Simulation summary

Q: What does r2SCAN meta-GGA give for Ir2RhCr3 (Imma, #74)?
A: The electrons per atom (filled shells, Cr 3d) is 4.9, the band centre from the Fermi level (filled shells, Cr 3d) is -2.02 eV, the electrons per atom (filled shells, Rh 4d) is 8.3, the band centre from the Fermi level (filled shells, Rh 4d) is -2.84 eV, the electrons per atom (filled shells, Ir 5d) is 7.9 and the band centre from the Fermi level (filled shells, Ir 5d) is -3.23 eV.